orthorhombic B1 C1 Lu1 Re2 (space group Cmcm)
functional: DFT-r2SCAN
magnetic moment: 0.00 μB per atom

MgMnAu5Zn3 (space group R3m)
functional: DFT-r2SCAN
remark: the magnetic order is undecided
magnetic moment: 0.00 μB per atom